DFT results

| crystal | system | theory | remark | result |
|---|---|---|---|---|
| SrTiO₃ (perovskite) | (111) film clamped to the lattice of CaRuO3, space group P-1, pseudocubic axes a ≤ b ≤ c, single domain at 0 K and fixed strain | PBEsol | the same calculation in r2SCAN+rVV10 missed its lab check; a very soft mode makes the permittivity uncertain normal to the film; functionals disagree over twofold along one direction; omits the quantum motion that keeps real SrTiO3 non-polar | minimum principal static relative permittivity 264; middle eigenvalue of the static dielectric tensor 370; ε_static (largest eigenvalue) 770 |
| gaseous Zn2(S2CNEt2)4 in the saturated vapor over solid Zn2(S2CNEt2)4 | molecular crystal in the P21/c structure, primitive cell of 2 formula units | r2SCAN+rVV10//rev-vdW-DF2 | the same calculation in rev-vdW-DF2 missed its lab check on differences between like compounds; melting and decomposition are ignored | molar fraction at a saturation vapour pressure of 1 Torr 3.4e-06 |
| bare TiN(100) surface | reaction EtSH → SH* + C2H5* (EtSH = ethanethiol), slab cell with a surface area of 1.16 nm² | rev-vdW-DF2//r2SCAN+rVV10 | r2SCAN+rVV10 missed its lab check on barriers; a lower path may exist | activation energy from the adsorbed state 1.03 eV; transition-state energy relative to the separated reactants 0.28 eV |
| Al₂O₃ with an amorphous structure | reaction Al-O + H2O → Al-OH + H-O of one molecule with one Al-O bond, single reaction site chosen for low ETS and low E_product, 1.83 Å bond, first shell of attacked Al: 5 O, of leaving O: 3 Al, θ at O = 118° and 148° relative to the bond | r2SCAN+rVV10 | this method missed its lab check on reaction energies; a learned potential made the glass; other bonds change too; the search is unsure in glasses with a metal; includes a lasting rearrangement of the glass | ΔEr with respect to the isolated gas molecule and the empty glass host (exothermic if < 0) -1.00 eV |
| amorphous In-Ga-Zn oxide (In:Ga:Zn = 3:1:1) | In atom (bonded to 5 O at 2.05 to 2.31 Å) (the higher in coupling of 2 such), defect-free, quenched sample 2 | LAK on r2SCAN geometries | such values missed their lab check, which had only other elements; a learned potential made the glass | ¹¹⁵In NMR quadrupolar coupling parameter C_Q -160 MHz |
| Si-O bond-breaking reaction of water with the borosilicate glass model SiF₃-OB(OH)₂ in aqueous solution (aided by H₃PO₄) | microsolvated by 3 extra waters, 1 mol/L etchant, associative route | PBE0-D3(BJ)/SMD//B3LYP-D4 | this method missed its lab check | Gibbs free energy barrier at 25 °C (largest rise from the reactants or any preceding minimum) 39.8 kJ mol⁻¹; per-bond log10 TST rate (rate in s⁻¹) for 1 M etchant at T = 25 °C 5.8 |
| Cu₂O(100) slab with 5.6 bridge-bonded OH per nm² (native Cu oxide model) | bis(cyclopentadienyl)dihydridomolybdenum adsorbed, slab cell with a surface area of 1.43 nm² | r2SCAN+rVV10 | - | shortest adsorbate–surface Mo–H distance (Mo of the adsorbate, H of the surface) 2.78 angstrom; percentage elongation of the most stretched Mo-C bond of the adsorbate 5 %; net QTAIM (Bader) charge of the adsorbed species 0.04 e |
| Ti-doped m-HfO₂ (P21/c), 37.5 cat% Ti | σ = 0, single SQS configuration, Hf₂₀Ti₁₂O₆₄ | HSE06 on r2SCAN+rVV10 geometries | not checked against measurements | calculated Eg (counting any defect levels) 4.24 eV |
| 4H-SiC | P-for-Si substitution paired with a F-for-C substitution, 4H polytype, charge +1, spin 1/2, on the hexagonal site of Si and the quasi-cubic site of C, about C1 symmetry, nucleus: Si with 4 C at 1.88 to 1.90 Å, 2.96 Å from the atom with the most spin | r2SCAN on HSE06 geometries | - | Voronoi atomic spin population ρ 0.025 electrons |
| SiOCN glass (H atomic fraction 11%, model stoichiometry Si₄₀O₄₀N₁₈C₁₀H₁₄) | reaction Si-N + NH3 → Si-NH2 + H-N of one molecule with one Si-N bond, one site chosen for a low-lying TS, bond length 1.8 Å, attacked Si neighbors: 1 O + 2 N + 1 C, leaving N neighbors: 3 Si, angles to the bond: 111°, 131° | rev-vdW-DF2 on r2SCAN+rVV10 geometries | not checked against measurements; the glass is a bond-switching model; other bonds change too | relative energy ΔE of the reactant complex (free gas + empty glass = 0) -0.28 eV |
| SiH2(NEt2)2 adsorbed on Si(111), with one H on each top Si atom | coverage 0.65 per nm², intact | HSE06-D3//r2SCAN+rVV10 | not checked against measurements | adsorbate binding energy Eb (more negative = stronger binding) -0.69 eV |
| slab model of the tetragonal ZrO₂ (100) surface (P42/nmc, free-standing, 8 cation layers) | top and bottom surfaces each with 1 × (3 O removed, 2 N put in their place) per 37 Å² in-plane cell, indices in the 3.6 × 3.6 × 5.2 Å basis | one-shot HSE06 on r2SCAN+rVV10 orbitals and geometries | this method missed its lab check; it may have no barrier to the lower form; only metastable; the k-mesh can miss a band edge | ionization energy (IE) from the bulk VBM to the mean vacuum level of the two faces 7.14 eV |